Computed values

ScZrCuZn (P4mm)
functional: HSE06
remark: doubtful: it includes the strain energy of another functional's geometry
heat of formation: -0.25 eV/atom

Ge$_2$O$_3$ (#148)
functional: r2SCAN+rVV10
heat of formation: -1.61 eV/atom

Sr$_2$Sc (#166)
functional: r2SCAN+SOC
heat of formation: 0.36 eV/atom

TiMoPtAl$_5$ (#25)
functional: r2SCAN+rVV10
heat of formation: -0.52 eV/atom

Sc$_5$AlN$_6$ (#47)
functional: AM05
remark: doubtful: it includes the strain energy of another functional's geometry
heat of formation: -2.02 eV/atom

KAg$_2$InCl$_6$ (#148)
functional: r2SCAN
heat of formation: -1.28 eV/atom

MoNbAl$_2$ (#123)
functional: r2SCAN
heat of formation: -0.23 eV/atom

ZrCuSn (#187)
functional: SevenNet-0 (machine-learned potential)
heat of formation: -0.36 eV/atom

AuAlS$_2$ (#5)
functional: PBEsol
heat of formation: -0.65 eV/atom

CaZnAgGa (#216)
functional: r2SCAN
heat of formation: -0.19 eV/atom

TaW$_2$Mo (#12)
functional: SevenNet-l3i5 (machine-learned potential)
heat of formation: -0.11 eV/atom

Al2S2Te (I41md)
functional: WC
heat of formation: -0.90 eV/atom